DFT results

r2SCAN meta-GGA gives hexagonal LiCo6P4 (space group P-6m2) (remark: the magnetic order is undecided) an unsigned degree of spin polarisation at E_F of 7 %. r2SCAN meta-GGA predicts that orthorhombic UReB4 (space group Pbam) (remark: the magnetic order is undecided) has an unsigned degree of spin polarisation at E_F of 26 %. r2SCAN meta-GGA predicts that rhombohedral Cu3Mn3O8 (space group R-3m) has an unsigned degree of spin polarisation at E_F of 100 %. r2SCAN meta-GGA gives trigonal UCu2P2 (space group P-3m1) an unsigned degree of spin polarisation at E_F of 93 %. r²SCAN+rVV10 predicts that KCu2F6 (space group Ima2) has an unsigned degree of spin polarisation at E_F of 0.0 % and an energy by which FM order is favored over the best competing order of -49 meV per magnetic atom. r2SCAN meta-GGA predicts that tetragonal KNiCoSe2 (space group I-4m2) has an unsigned degree of spin polarisation at E_F of 0.0 %. r2SCAN meta-GGA predicts that rhombohedral Eu3Cu2P2N (space group R-3m) has an unsigned degree of spin polarisation at E_F of 89 % and an energy by which FM order is favored over the best competing order of 18 meV per magnetic atom. r2SCAN meta-GGA gives hexagonal LaHg2 (space group P6/mmm) an unsigned degree of spin polarisation at E_F of 24 % and an energy by which FM order is favored over the best competing order of 8 meV per magnetic atom. r2SCAN meta-GGA gives hexagonal SrAuSi (space group P63/mmc) an unsigned degree of spin polarisation at E_F of 41 %. DFT (PBE) gives hexagonal PdNpTe (space group P63/mmc) an unsigned degree of spin polarisation at E_F of 57 % and an energy by which FM order is favored over the best competing order of 30 meV per magnetic atom. r2SCAN meta-GGA predicts that Li2CoGe (space group F-43m) has an unsigned degree of spin polarisation at E_F of 0.0 %. r2SCAN meta-GGA predicts that tetragonal Fe6Co9Cu (space group P4/mmm) has an unsigned degree of spin polarisation at E_F of 26 % and an energy by which FM order is favored over the best competing order of 218 meV per magnetic atom. r2SCAN meta-GGA predicts that monoclinic Na3FeO2 (space group C2/m) has an unsigned degree of spin polarisation at E_F of 49 %. r2SCAN meta-GGA gives hexagonal UPtAs (space group P63/mmc) an unsigned degree of spin polarisation at E_F of 59 %. r2SCAN meta-GGA predicts that hexagonal CeZn5 (space group P6/mmm) has an unsigned degree of spin polarisation at E_F of 0.0 %. r2SCAN meta-GGA gives U4ON3 (space group Pm-3m) an unsigned degree of spin polarisation at E_F of 55 %. r2SCAN meta-GGA gives hexagonal Gd3PtAl5 (space group P-62m) an unsigned degree of spin polarisation at E_F of 7 %. r2SCAN meta-GGA gives orthorhombic UMoB4 (space group Cmmm) an unsigned degree of spin polarisation at E_F of 0.0 %.